Calculated properties

| compound | system | theory | remark | energy change on moving the solute from a substitutional site in bulk CoSi<sub>2</sub> to the segregation site [eV] |
|---|---|---|---|---|
| substitutional Cl on Co sites at the Σ11 (113)[1-10] symmetric tilt grain boundary of fluorite-type CoSi<sub>2</sub> | substituted for the most compressed Co atom, one solute atom per 0.94 nm² of grain boundary | r2SCAN meta-GGA | not checked against measurements; the solute relaxes over 1 Å off that site | 0.67 |